First-principles data

Y4N2SeS2 in C2/m / r2SCAN / magnetic moment: 0.00 μB/atom
cubic NiMoF6 in Fm-3m, No. 225 / r2SCAN / atomic volume: 15.3 Å3/atom
K7Sr2Ni in C2/m / r2SCAN / atomic volume: 63.3 Å3/atom
monoclinic Sc2MgHf6 in C2/m, No. 12 / r2SCAN / atomic volume: 22.6 Å3/atom
orthorhombic SrNiF4 in Cmc2_1, No. 36 / r2SCAN+U / maximum on-site magnetic moment: 1.73 μB / magnetization: 0.00 T / lowest energy among non-FM spin configurations, referenced to FM: -31 meV per magnetic atom
tetragonal BaAg2Al2 in I4/mmm, No. 139 / PBE / atomic volume: 24.3 Å3/atom
tetragonal KNi2Te2 in I4/mmm, No. 139 / r2SCAN+rVV10 (remark: the magnetic order is undecided) / magnetic moment: 0.00 μB/atom
cubic MgMn3N in Pm-3m, No. 221 / r2SCAN (remark: the magnetic order is undecided) / maximum on-site magnetic moment: 3.13 μB / magnetization: 0.00 T / absolute spin polarisation at the Fermi level: 0.0 % / lowest energy among non-FM spin configurations, referenced to FM: -2 meV per magnetic atom
Na5Co2S5 in I4mm / PBEsol+DMFT at 600 K with a fixed double counting, paramagnetic / DMFT bandgap Eg in the PM phase: 0.0 eV / effective mass enhancement from dynamical mean-field theory: 2.0 / DMFT electronic specific heat coefficient per formula unit: 32.1 mJ/(mol K²) / largest DMFT instantaneous on-site magnetic moment (z component): 1.79 μB / maximum single-axis long-lived local moment of the paramagnetic phase from DMFT: 1.0 μB
triclinic P4N2H4S5 in P1, No. 1 / r2SCAN+D4 / E_form: -0.27 eV/atom
monoclinic Hg2AuTe2F in Pm, No. 6 / r2SCAN+D4 / magnetic moment: 0.00 μB/atom
monoclinic NbMo4Si3 in C2/m, No. 12 / PBE / calculated band gap Eg: 0.00 eV
rhombohedral NaAcTeF2 in R-3m, No. 166 / HSE06 / calculated band gap Eg: 3.57 eV
hexagonal CsCoBr3 in P6_3/mmc, No. 194 / r2SCAN+U / magnetic moment: 0.00 μB/atom
orthorhombic Li4Mn2As3 in Imm2, No. 44 / r2SCAN / volumetric mass density: 3.68 g/cm^3 / cohesive energy of the solid: 3.05 eV/atom / density of states at the Fermi level: 0.229 per eV per atom
cubic NaTl2MoF6 in Fm-3m, No. 225 / r2SCANh / calculated direct gap Eg^dir: 2.64 eV / volumetric mass density: 6.71 g/cm^3 [experiment: density 6.45 g/cm³ (elpasolite, powder)]
tetragonal Be6Si3N8 in P-4m2, No. 115 / PBE / volumetric mass density: 2.56 g/cm^3 / E_compound − E_competing phases: 660 meV/atom / cohesive energy of the solid: 5.10 eV/atom / density of states at the Fermi level: 0.07 per eV per atom
smithsonite (zinc carbonate) / r2SCAN / volumetric mass density: 4.46 g/cm^3 / E_compound − E_competing phases: -101 meV/atom / cohesive energy of the solid: 5.10 eV/atom [experiment: density 4.43 g/cm³ (smithsonite, X-ray density)]
Ti2Sb in I4/mmm / r2SCAN / maximum on-site magnetic moment: 0.58 μB / magnetization: 0.00 T / absolute spin polarisation at the Fermi level: 0.0 % / lowest energy among non-FM spin configurations, referenced to FM: -14 meV per magnetic atom
monoclinic CsLa2F7 in C2/c, No. 15 / PBE / volumetric mass density: 4.87 g/cm^3 / cohesive energy of the solid: 5.56 eV/atom
BeP2O6 in C2 / G0W0@r2SCAN / smallest direct energy gap from single-shot GW with r²SCAN orbitals and eigenvalues: 10.29 eV / r2SCAN-based G0W0 direct–fundamental gap difference: 0.31 eV
orthorhombic Gd3Ni2 in Pnma, No. 62 / PBE / volumetric mass density: 8.28 g/cm^3 / E_compound − E_competing phases: 61 meV/atom / cohesive energy of the solid: 4.39 eV/atom / density of states at the Fermi level: 0.87 per eV per atom
orthorhombic ThIr in Pnma, No. 62 / PBE / E_form: -0.97 eV/atom
trigonal CuAuSn2 in P-3m1, No. 164 / PBEsol / volumetric mass density: 10.18 g/cm^3 / density of states at the Fermi level: 0.33 per eV per atom